Calculated properties

Calculations on O at the Σ13 (31-40) symmetric tilt grain boundary about [0001] in hcp Ru (one solute atom per 0.83 nm²) with DFT-r2SCAN (remark: this method missed its lab check) yield a segregation energy at the most stable site, relative to an interstitial site in bulk Ru (negative = favorable segregation) of -1.84 eV. Calculations on antipolar orthorhombic (Pbca) Hf0.5Zr0.5O2 with La on 6.25% of the cation sites and compensating vacancies on 1.56% of the O sites (clamped to the polar phase's (001) plane at -3% biaxial strain, in its own lowest orientation, one quasi-random Hf15Zr15La2O63 cell) with r²SCAN+rVV10 yield a mean Bader charge on La atoms of 2.13 e, a mean Bader charge on Hf atoms of 2.72 e, a mean Bader charge on Zr atoms of 2.68 e and a mean Bader charge on O atoms of -1.35 e.